Simulation summary

Task: estimate the HSE06 on r²SCAN geometries result for a Ga atom (bonded to 5 O at 1.83 to 2.22 Å) (the higher in coupling of 2 such) in amorphous oxide with a metal composition of In:Ga:Zn = 3:2:1 (defect-free, melt-quenched sample 4) (remark: such values missed their lab check; a learned potential made the glass).
Answer: quadrupole coupling C_Q of ⁷¹Ga 24.5 MHz

Task: estimate the LAK on r²SCAN geometries result for an O atom (neighbours Zn at 1.84 Å (which has 4 O), Ga at 1.87 Å (4 O), In at 2.16 Å (6 O); 2.16 Å from the defect) at an O vacancy (charge +2; the missing O was bonded to 1 In, 1 Ga and 1 Zn; nearest metals In at 2.1 Å, Ga at 2.1 Å, Zn at 2.4 Å, In at 3.2 Å and Ga at 3.3 Å) in amorphous oxide with a metal composition of In:Ga:Zn = 3:1:1 (remark: such values missed their lab check; a learned potential made the glass).
Answer: quadrupole coupling C_Q of ¹⁷O 3.78 MHz and field-gradient asymmetry η 0.74

Task: estimate the PBEsol + Landauer transport result for N at the Σ9 symmetric tilt GB in bcc W with boundary plane (114) and tilt axis [1-10] (at interstitial sites, 2.35 atoms nm⁻² of solute) (remark: the same calculation in r2SCAN missed its lab check on pure metals' clean boundaries; the functionals differ widely on the added resistance; may not be converged).
Answer: specific resistance added to the clean boundary's 0.13 fΩ m², specific resistance 1.35 fΩ m², mean electron reflection probability 56.3 % and Landauer conductance per area 0.4159 ×10¹⁵ S/m²

Q: What does PBEsol on HSE06 geometries give for a mercury-on-silicon substitution in zinc-blende GeSi (an ordered alloy, charge 0, spin 1, about C3v symmetry, nucleus: Si with 4 Ge at 2.39 to 2.41 Å, 2.39 Å from the atom with the most spin, mean of 6 alike) (remark: the ground state is unsure; the isotropic part lacks core polarization)?
A: The isotropic ²⁹Si hyperfine coupling a is -2.12 MHz and the axial ²⁹Si hyperfine coupling b (A∥ = a + 2b) is -1.63 MHz.

Q: What does r²SCAN+rVV10 give for the reaction Pb* + 2 F* + 2 Zn(C2H5)2(g) → Pb vacancy + Pb(C2H5)2(g) + 2 ZnF(C2H5)(g) at a top Pb atom (originally bonded to 7 F) on β-phase PbF2(111) (simulation cell with a 1.35 nm² cross-section parallel to the surface) (remark: this method missed its lab check on which materials etch; may include a rearrangement of the surface; the vacancy's form may be peculiar to r2SCAN+rVV10)?
A: The overall reaction energy per atom removed is 3.41 eV.

Task: estimate the harmonic transition-state theory on r²SCAN+rVV10//rev-vdW-DF2 result for the reaction Ti(N(CH3)2)2Cl2* → Ti(N(CH3)2)Cl2* + N(CH3)2* on Al-terminated Al3Ti(110) precovered with 8.6 Cl per nm² (1.4 nm² of surface per periodic cell) (remark: the same calculation in rev-vdW-DF2 missed its lab check on clean surfaces' barriers; the surface itself rearranges; may include the slab's own magnetism; the program warned about an electronic state; may include a further rebuilding of the surface; the layer is metastable; only an estimate, as no saddle converged; may be too fast, as any rise to the separated fragments isn't counted).
Answer: log10 of the forward rate constant in s⁻¹ (200 °C) -19.4, log10 of the forward rate constant in s⁻¹ (300 °C) -13.3, log10 of the forward rate constant in s⁻¹ (400 °C) -9.1 and log10 of the reaction probability per collision from the gas (300 °C, if the layer doesn't block it) -25.8

Task: estimate the hybrid DFT (HSE06) result for a calcium-on-gallium substitution adjacent to an iron-on-gallium substitution in α-GaN (lowest formation energy configuration for each q) (remark: not checked against measurements).
Answer: lowest principal value of the elastic dipole (positive if it expands the crystal) (charge 0) 9.2 eV, middle principal value of the elastic dipole (positive if it expands the crystal) (charge 0) 14.8 eV and highest principal value of the elastic dipole (positive if it expands the crystal) (charge 0) 15.2 eV

Task: estimate the DD-r²SCAN result for W on Al's site in alpha-Al2O3 (R-3c) (net spin 2 μB at charge -1 and 1 μB at charge -2) (remark: one charge is never the lowest (negative U); a lower state was found; such values missed their lab check).
Answer: relaxation energy (charge -1, from the geometry of charge -2) 2.76 eV, Huang Rhys factor (charge -1, from the geometry of charge -2) 74, effective phonon energy (charge -1, along the -1/-2 configuration coordinate) 34 meV, relaxation energy (charge -2, from the geometry of charge -1) 1.07 eV, Huang Rhys factor (charge -2, from the geometry of charge -1) 27 and effective phonon energy (charge -2, along the -1/-2 configuration coordinate) 29 meV

Q: What does harmonic transition-state theory on r²SCAN+rVV10//rev-vdW-DF2 give for the reaction Ta(CH3)3Cl2* → Ta(CH2)(CH3)2Cl2* + H* on Al-terminated Al3Ta(110) precovered with 5.0 C2H5 per nm² (1.4 nm² cell) (remark: the same calculation in rev-vdW-DF2 missed its lab check on clean surfaces' barriers; the layer rearranges into a higher form than its reference, and a lower one may exist; a lower path may have been missed; may be too fast, as any rise to the separated fragments isn't counted)?
A: The log10 of the forward rate constant in s⁻¹ (200 °C) is -8.0, the log10 of the forward rate constant in s⁻¹ (300 °C) is -4.6, the log10 of the forward rate constant in s⁻¹ (400 °C) is -2.2 and the log10 of the reaction probability per collision from the gas (300 °C, if the layer doesn't block it) is -18.0.

Q: What does HSE06 ΔSCF on r²SCAN+rVV10 geometries give for a Cl atom (bonded to Mo, and to Zr of the surface; Cl-Mo 2.59 Å, Cl-surface Zr 2.68 Å) of intact adsorbed MoOCl4 on clean (-111)-oriented monoclinic ZrO2 surface (surface concentration Γ = 0.75 nm⁻²) (remark: not checked against measurements; partly dissociated, with a bond stretched by over 18%)?
A: The core-level Cl 2p3/2 binding-energy shift (relative to Cl bonded to Mo in gaseous MoOCl4) is -2.21 eV.

Q: What does DD-PBE0 on HSE06 geometries give for interstitial Ti in diamond-cubic Ge (Fd-3m) (at the measured lattice, charge +2, spin 1, about C3v symmetry, nucleus: Ge with 4 Ge at 2.44 to 2.45 Å, 5.02 Å from the atom with the most spin, mean of 3 alike) (remark: the isotropic part lacks core polarization)?
A: The isotropic ⁷³Ge hyperfine coupling a is -8.06 MHz and the axial ⁷³Ge hyperfine coupling b (A∥ = a + 2b) is -0.11 MHz.

Q: What does r²SCAN+rVV10 give for isolated Sc atom on defective free-standing ML 1T-PtS2 (one V_S, upper S sublayer) (remark: this method missed its lab check)?
A: The energy relative to the free atom (at the transition state for passing through) is -4.28 eV, the energy relative to bulk Sc (at the transition state for passing through) is -0.08 eV and the energy relative to an adatom on the pristine sheet (at the transition state for passing through) is 0.32 eV.

Task: estimate the DFT (r2SCAN) result for an In atom (bonded to 6 O; 2.84 Å from the defect) at an O vacancy (charge +2; the missing O was bonded to 1 In and 3 Ga; nearest metals Ga at 1.8 Å, Ga at 2.3 Å, In at 2.8 Å, Ga at 3.2 Å and Ga at 3.5 Å) in amorphous indium gallium oxide with an atomic In:Ga ratio of 1:2 (remark: not checked against measurements; a learned potential made the glass; without the cell's charged background, about 0.2 eV higher per unit of positive charge; with the core hole its sign may differ).
Answer: initial-state In 1s binding-energy shift (relative to its element's mean in the defect-free film) 0.27 eV and initial-state In 1s binding-energy shift (relative to the same atom without the defect) -0.26 eV

Task: estimate the DFT (r2SCAN) result for an In atom (with a share of the trapped electrons; neighbours O at 2.05, 2.21, 2.36 and 2.43 Å; nearest metal Ga at 2.70 Å; 1.79 Å from the defect) at an O vacancy holding one H (charge -1; as H on metal; the missing O was bonded to 3 In and 1 Ga; nearest metals In at 1.8 Å, Ga at 1.9 Å, In at 2.4 Å, In at 2.8 Å and In at 3.4 Å) in amorphous oxide with a metal composition of In:Ga:Zn = 10:1:1 (remark: such values missed their lab check, which had only other elements; a learned potential made the glass; it may ionize in a larger cell; metals trap two of the electrons, and in HSE06 such forms are almost never as stable as charge +1; the sign means little, as η is near 1).
Answer: quadrupole coupling C_Q of ¹¹⁵In -328 MHz and field-gradient asymmetry η 0.89

Task: estimate the optB88-vdW//rev-vdW-DF2 result for Mo(PhEt)2 adsorbed on Mo(110) precovered with 4.6 NH per nm² (1.75 nm² cell, PhEt: ethylbenzene) (remark: the same calculation in rev-vdW-DF2 missed its lab check on clean surfaces).
Answer: adsorption energy (negative if bound) -1.34 eV and change in adsorption energy from the clean surface (positive if weaker) 0.77 eV

Task: estimate the ωB97M-V/C-PCM//B3LYP-D4 with no outer waters result for the aqueous-phase ligand substitution step [Ba(H2O)9]²⁺ + NH3 ⇄ [Ba(NH3)(H2O)8]²⁺ + H2O (remark: the same calculation in ωB97M-V/SMD missed its lab check).
Answer: log10 of the binding constant at 25 °C -0.3

Q: What does hybrid DFT (HSE06) give for Ga on Zn's site next to a vacancy of In in InGaZnO4 (P2/m) (with its cations ordered, on the In site with 6 O neighbours at a mean 2.19 Å, net spin 1 μB at charge -1 and 0 μB at charge -2)?
A: The transition level above valence band (-1/-2) is 1.28 eV and the transition level below conduction band (-1/-2) is 1.74 eV.

Task: estimate the rev-vdW-DF2//r²SCAN+rVV10 result for the reaction Si-H* + SiH2(NMe2)2 → Si-SiH2(NMe2)* + HNMe2 (ligand exchange on a hydrogen-ended surface) on 2×1-reconstructed Si(100) surface with each dimer atom capped by a single hydrogen atom (calculated in a cell of 1.18 square nanometers) (remark: not checked against measurements; includes a rearrangement after desorption; the by-product is still bonded).
Answer: desorption energy of the gaseous product -0.15 eV

Q: What does DFT (r2SCAN) give for an extra La atom in amorphous SiO2 of ordinary density, built by bond switching (charge +1, mean over cells) (remark: the glass is a bond-switching model)?
A: The Bader charge of La (at the transition state of migration) is 1.96 e, the net spin moment (at the transition state of migration) is 0.0 μB, the distance from La to its nearest atom (at the transition state of migration) is 1.98 Å and the strain energy of the glass (at the transition state of migration) is 9.75 eV.

Q: What does LAK on r²SCAN geometries give for an O atom (bonded to 2 In and 2 Ga; to 1 In and 2 Ga without the defect; 3.94 Å from the defect) at an O vacancy (charge +2; the missing O was bonded to 1 In and 2 Ga; nearest metals In at 2.2 Å, Ga at 2.4 Å, Ga at 2.8 Å, In at 2.9 Å and In at 3.4 Å) in amorphous indium gallium oxide with an atomic In:Ga ratio of 1:1 (remark: such values missed their lab check; a learned potential made the glass; includes a lasting rearrangement of the glass; the sign means little, as η is near 1)?
A: The quadrupole coupling C_Q of ¹⁷O is -1.99 MHz.

Q: What does r²SCAN+rVV10//rev-vdW-DF2 give for HCOOH(ads) → HCOO(ads) + H(ads) on Ir(111) at a CO precoverage of 7.8 nm⁻² (1.03 nm² of surface per periodic cell) (remark: not checked against measurements)?
A: The reaction energy (each species adsorbed separately) is -0.68 eV.

Q: What does DFT-PBEsol give for the band of the O-H stretch of OH bonded to Si (one mode per cell) at the reacting site after the step O-HfI3* + H2O → O-HfI2(OH)* + HI (earlier: HfI4 binds at O-H and loses I as HI) on Q³ α-cristobalite SiO2(101) surface (4.9 SiOH nm⁻²) (cell covering 1.6 square nanometres) (remark: not checked against measurements; the product may have lower forms)?
A: The infrared intensity (per cell, field normal to the surface) is 1.4 km/mol.

Q: What does DFT (r2SCAN) give for an O atom (of a hydroxyl; neighbours Ga at 1.84 Å (which has 4 O), Ga at 1.95 Å (5 O); H at 0.977 Å; 0.98 Å from the defect) at interstitial H (charge +1; as a hydroxyl; nearest metals Ga at 2.4 Å, Ga at 2.4 Å, Ga at 2.8 Å, Zn at 2.9 Å and Ga at 3.0 Å) in amorphous gallium zinc oxide with an atomic Ga:Zn ratio of 5:1 (remark: such values missed their lab check; a learned potential made the glass)?
A: The quadrupole coupling C_Q of ¹⁷O is 7.60 MHz and the field-gradient asymmetry η is 0.65.

Q: What does DFT (LDA) give for a (110) superlattice composed of the perovskites SrTiO3 and SrZrO3 (1:3 cation-plane layering, stress-free cell, P21 symmetry, pc axes with a ≤ b, single domain at 0 K under fixed strain) (remark: not checked against measurements; the cell is polar, so this may be a frozen ferroelectric's response; omits the quantum motion that keeps real SrTiO3 non-polar)?
A: The permittivity between fields of ±1 MV/cm (normal to the layers) is 42.6, the polarization induced by 1 MV/cm (normal to the layers) is 3.68 μC/cm² and the energy density stored at 1 MV/cm (normal to the layers) is 1.82 J/cm³.